DFT results

B3LYP-D4/C-PCM run on second intermediate in the aqueous cleavage of the Ge-Si bond of Ge(SiH3)(OH)2-SiH3 (a cluster model of SiGe) by F⁻ with NH4⁺, 3 further explicit waters, etchant at 1 mol/L, its parts already together, associative path; at this point: with the bond broken and a new group on the center finished: length of the Ge–Si bond to the leaving group = 4.165 angstrom, d(Ge–F) of the new bond = 1.796 angstrom, angle between the newly formed bond and the leaving-group bond = 123 °
optB88-vdW//r2SCAN+rVV10 run on β-Si3N4(0001) with 6.0 OH and 6.0 NH per nm², carrying the product of Ru(dmbd)(CO)3 → Ru(dmbd)(CO)2* + CO, reaction Ru(dmbd)(CO)2* + H2 → Ru(dmbd)(CO)2(H2) (which leaves the surface), 1.50 nm² cell (remark: not checked against measurements; the slab has a lower form) finished: reaction energy with the products still adsorbed, referenced to the separated reactants = -0.11 eV, reaction energy between isolated reactants and isolated products = 0.55 eV, energy of desorption of the volatile product = 0.66 eV
r2SCAN+rVV10 run on trisilylamine adsorbed on bare NiSi(010), in the setting Pnma, whose b is the shortest axis, coverage 0.89 per nm², intact (remark: partly dissociated, with a bond stretched by over 18%; the thin slab distorts; the surface is metastable, as it has a lower form; at best metastable, as a reacted form is lower in r2SCAN+rVV10) finished: Bader charge on the adsorbate (net, positive for electron loss) = -0.40 e, change in work function on adsorption (ΔΦ) = -0.63 eV
r2SCAN+rVV10 with HSE06 band edges run on 2H-tungsten(IV) selenide, substitutional boron impurity at the tungsten site (remark: this method missed its lab check) finished: highest stable charge state = 0.00 e, lowest stable charge state = -2 e
HSE06 at r2SCAN's lattice run on indium gallium zinc oxide [P2/m], substitutional nitrogen impurity at the oxygen site, Ga and Zn ordered in rows, charge +4, C1 symmetry (remark: further local modes may be missing) finished: average N–O bond length over 2 bonds to the defect N = 1.343 angstrom
harmonic transition-state theory on rev-vdW-DF2 run on formation of MoO2NBr* and H* from MoO2(NH)Br* on the Mo/N-terminated β-Mo2N(001) slab (remark: this method missed its lab check on barriers; the program warned about an electronic state) finished: log10 of the rate constant of the forward reaction in s⁻¹ at 200 °C = -2.3, log10 of the rate constant of the forward reaction in s⁻¹ at 300 °C = 0.4, log10 of the rate constant of the forward reaction in s⁻¹ at 400 °C = 2.4
optB88-vdW//rev-vdW-DF2 run on surface reaction SiCl3N(C(CH3)(NCH(CH3)2))(CH(CH3)2)(ads) → iPr-amd(ads) + SiCl3(ads) on NiSi2(111) with Si termination, iPr-amd: N,N'-diisopropylacetamidinate (remark: the same calculation in rev-vdW-DF2 missed its lab check; the saddle is mainly another motion than the bond's breaking) finished: saddle-point energy with respect to the gaseous reactant = 0.19 eV
harmonic transition-state theory on r2SCAN+rVV10//rev-vdW-DF2 run on reaction H2O* + Br* → HBr* + OH* on the Mo(111) surface (remark: the same calculation in rev-vdW-DF2 missed its lab check on barriers; the saddle is mainly another motion than the bond's breaking) finished: log10 of the site-normalized forward rate constant in s⁻¹ at unit coverages, 200 °C = -4.6, log10 of the site-normalized forward rate constant in s⁻¹ at unit coverages, 300 °C = -1.7, log10 of the site-normalized forward rate constant in s⁻¹ at unit coverages, 400 °C = 0.4, log10 of the site-normalized backward rate constant in s⁻¹ at unit coverages, 300 °C = 11.7
HSE06 on r2SCAN geometries run on gallium zinc oxide (amorphous, 2 Ga per 1 Zn), Ga atom (neighbours O at 1.83, 1.88 and 1.90 Å; H at 1.54 Å; nearest metal Ga at 2.94 Å; 1.54 Å from the defect) at an O vacancy holding one H (charge 0; as H on metal; the missing O was bonded to 2 Ga and 1 Zn; nearest metals Ga at 1.8 Å, Ga at 2.1 Å, Zn at 2.4 Å, Ga at 3.6 Å and Ga at 3.6 Å) (remark: a learned potential made the glass; it may ionize in a larger cell; this form is never the stable one in HSE06) finished: s-channel spin population in the atom's projector augmented-wave sphere = 0.008 electrons, p component of the local spin magnetization in the PAW sphere = 0.011 electrons, on-site d spin population (PAW sphere) = 0.003 electrons
ωB97X-D3(BJ) run on the gas-phase addition Nb((CH3)3CN)(N(CH3)2)3 + H2O → Nb((CH3)3CNH)(N(CH3)2)3(OH) finished: entropy of reaction at 298 K and 1 bar = -155.9 J/(mol K), vibrational zero-point term in Δ_rH = 11.7 kJ mol⁻¹
RPBE on rescaled rev-vdW-DF2 geometries run on subsurface interstitial Cl under the Ir(111) surface, 1.7 Cl atoms/nm², most stable site 2.15 to 4.3 Å deep (remark: the same calculation in rev-vdW-DF2 missed its lab check on pure metals; a whole plane shifted sideways, so it may depend on the slab's size; metastable, as a structure with a displaced host atom lies over 1 eV lower) finished: Cl absorption energy relative to gas-phase HCl − ½ H2 (negative = exothermic) = 8.38 eV, E − E(Cl on surface) = 8.76 eV
r2SCAN-D4//ωB97X-D3(BJ) run on dissociative electron capture by gaseous V(OH)4 to form the V(OH)3⁻ anion and neutral OH (remark: not checked against measurements) finished: thermochemical reaction threshold ΔE(0 K) = 3.43 eV